## NiAs-type RhBi
GGA-PBEsol results
logarithmically averaged phonon energy ħω_log including SOC: 8.3 meV
λL (clean limit, with SOC): 48 nm
ξ_clean (incl. spin-orbit coupling): 97 nm
relative width of the superconducting gap distribution on the Fermi surface (SOC included): 52 %
product λ⟨ω²⟩ of EPC constant and mean square phonon frequency (SOC included): 125 meV²